MS2 run on Al3AuCuNiY3 (P-6) (remark: doubtful: it includes the strain energy of another functional's geometry) finished: formation energy from the elements = -0.6 eV atom⁻¹
HSE run on Mg4LaAg intermetallic (P4/mmm) finished: formation energy from the elements = -0.1 eV atom⁻¹